Simulation summary

CAM-B3LYP run on C10H12N2 (No. 14), at 0.5 GPa finished: calculated VBM–CBM gap = 7.97 eV
PBEsol run on InB3SbAs3 (P1) finished: volume per atom = 17.8 Å3/atom
PBEsol+SOC run on Fe10Ga5Sn (No. 71) finished: DOS within ~0.4 eV of EF = 0.913 states/eV per atom, maximum local spin moment = 2.168 μ_B, maximum absolute m_orb over all atomic sites = 0.069 μ_B
PBEsol run on ullmannite-type PdSbSe finished: ΔEf = -0.45 eV/atom
M06 run on Ga2Al8P4Sb5As (C2) finished: calculated VBM–CBM gap = 1.95 eV
PET-MAD-S 1.6 (machine-learned potential) run on Sc2AuGe3 (No. 156) finished: volume per atom = 18.5 Å3/atom
r2SCAN run on Zr2FeZn3 (No. 194) finished: DOS within ~0.4 eV of EF = 0.667 states/eV per atom, spin polarisation near the Fermi level = -18.93 %
r2SCAN run on V4O5 (No. 87), on the lattice of Ti4O5 finished: DOS within ~0.2 eV of EF = 0.643 states/eV per atom, spin polarisation near the Fermi level = 83.01 %, maximum local spin moment = 2.218 μ_B
WC run on Pt2NiAl3 (P-4m2) finished: ΔEf = -0.59 eV/atom
AM05 run on LaNi4Si (Cmmm) finished: reflectivity R(λ = 589 nm) = 59.05 %, refractive index at a wavelength of 589 nm = 2.452, k at 589 nm = 3.469, refractive index at a wavelength of 193 nm = 1.502, k at 193 nm = 1.875
HSE06+D3 run on C12H12N2Te2 (No. 2), at 2 GPa finished: calculated VBM–CBM gap = 2.05 eV
HSE06 run on Sn3Se2Te4 (P-6m2) finished: DOS within ~0.2 eV of EF = 0.411 states/eV per atom
PBEsol run on YW4Cu3O12 (No. 204) finished: volume per atom = 10.7 Å3/atom
WC run on In3O (No. 182) (remark: doubtful: it includes the strain energy of another functional's geometry) finished: ΔEf = -0.43 eV/atom
PBEsol run on SmAuGe (No. 36), -3% biaxial strain in the (0001) plane finished: lattice parameter along the a axis = 4.303 Å, cell parameter along the b axis = 7.458 Å, length of lattice vector c = 8.128 Å, density ρ = 10.70 g/cc, nearest-neighbor distance averaged over all atoms = 2.701 Å, minimum distance from Au to its nearest neighbors = 2.502 Å
PBEsol run on MgHgZn2TeSe3 (No. 8), +3% biaxial strain in the (001) plane finished: electron effective mass = 0.08 m_0